Q: What does DFT-HSE06 give for P substituting for Ge at the interface between GeO2 and the Ge(111) substrate (sheet concentration of 1.79×10¹⁴ atoms/cm²) (remark: an idealized interface; this method failed its lab check)?
A: The segregation energy (from the interior of Ge) is -1.23 eV.

Task: estimate the DFT-r2SCAN result for the Si0.75Ge0.25/Si(110) heterojunction with Al on an interfacial Ge or Si site (sheet concentration of 1.19×10¹⁴ atoms/cm²) (remark: the alloy is an ordered stand-in).
Answer: segregation energy (from the interior of Si) -0.15 eV, segregation energy (from the interior of Si0.75Ge0.25) 0.02 eV and partition energy (inside Si0.75Ge0.25 less inside Si) -0.17 eV